Computed values

gaseous Ru(N2), name: (dinitrogen)ruthenium / binary-encounter-Bethe (BEB) theory on Hartree-Fock orbitals with an ωB97M-V threshold (remark: not checked against measurements; Hartree-Fock's electronic state may differ from DFT's) / 8 eV total electron ionisation (EI) cross-section: 0.174 Å² / 10 eV total electron ionisation (EI) cross-section: 1.02 Å² / 12 eV total electron ionisation (EI) cross-section: 2.06 Å² / 15 eV total electron ionisation (EI) cross-section: 3.37 Å² / 20 eV total electron ionisation (EI) cross-section: 5.25 Å² / 30 eV total electron ionisation (EI) cross-section: 7.84 Å²
gaseous Te(SiMe3)2, name: bis(trimethylsilyl)tellurium / binary-encounter-Bethe (BEB) theory on Hartree-Fock orbitals with an ωB97M-V threshold (remark: not checked against measurements) / 8 eV total electron ionisation (EI) cross-section: 0.142 Å² / 10 eV total electron ionisation (EI) cross-section: 1.09 Å² / 12 eV total electron ionisation (EI) cross-section: 2.58 Å² / 15 eV total electron ionisation (EI) cross-section: 5.61 Å² / 20 eV total electron ionisation (EI) cross-section: 12.5 Å² / 30 eV total electron ionisation (EI) cross-section: 21.8 Å²